First-principles data

Task: estimate the r2SCAN result for Ni2Pd9InSe2 (space group P4/mmm, no. 123).
Answer: cell volume per atom 16 Å³/atom

Task: estimate the r2SCAN+rVV10 result for Cu2Hg2SnO5 (space group P1, no. 1).
Answer: cell volume per atom 13 Å³/atom

Task: estimate the r2SCAN+U result for Fe2Ga2VO8 (space group P21/m, no. 11).
Answer: cell volume per atom 11 Å³/atom

Task: estimate the r2SCAN result for AlGe2N3 (space group P-6m2, no. 187).
Answer: cell volume per atom 16 Å³/atom

Q: What does r2SCAN give for Mg2ZrCr (space group P21/m, no. 11)?
A: The cell volume per atom is 21 Å³/atom.

Task: estimate the r2SCAN result for TaMo4C (space group I4/mmm, no. 139).
Answer: cell volume per atom 14 Å³/atom

Task: estimate the r2SCAN result for SrCu2F6 (space group Pnma).
Answer: cell volume per atom 13 Å³/atom

Task: estimate the r2SCAN result for PtAu2MoO6 (space group Cmmm, no. 65).
Answer: cell volume per atom 12 Å³/atom

Task: estimate the r2SCAN result for BaMn3S4 (space group Pbcm, no. 57).
Answer: cell volume per atom 25 Å³/atom

Task: estimate the r2SCAN result for Tc4Os3Al (space group P-6m2, no. 187).
Answer: cell volume per atom 14 Å³/atom

Task: estimate the r2SCAN result for Ga3WN5 (space group P21, no. 4).
Answer: cell volume per atom 13 Å³/atom

Task: estimate the r2SCAN+U result for NaMg2Cr2F14 (space group C2/m, no. 12).
Answer: cell volume per atom 15 Å³/atom

Task: estimate the r2SCAN result for CrHf3N5 (space group C2/m, no. 12).
Answer: cell volume per atom 11 Å³/atom

Q: What does r2SCAN give for LaMn2Ni3 (space group Cmmm, no. 65)?
A: The cell volume per atom is 16 Å³/atom.

Task: estimate the r2SCAN result for Sr6Nb4O15 (space group C2/c, no. 15).
Answer: cell volume per atom 14 Å³/atom

Q: What does r2SCAN give for MoN8 (space group P4/mcc, no. 124)?
A: The cell volume per atom is 18 Å³/atom.